Computed values

Compound & Space group & System & Functional & Electron work function [eV] \\
\hline
Al1 Pt1 Th1 & P-62m & (10-10)-oriented surface, 18.7 Å slab & PBEsol & 3.08 \\